Calculated properties

When the neutral Co vacancy in LuCoMnSi2 in I-4m2, no. 119 (relative to the pure elements, supercell of 25 atoms) is calculated with PBE, the formation energy E_f is 2.26 eV.
We ran SevenNet-l3i5 (machine-learned potential) on the neutral Se vacancy (site 1 of 3) in Al4Se3S in P3m1, no. 156 (relative to the pure elements, supercell of 32 atoms) (remark: doubtful: it includes the strain energy of another functional's geometry) and found that its formation energy E_f is 2.92 eV.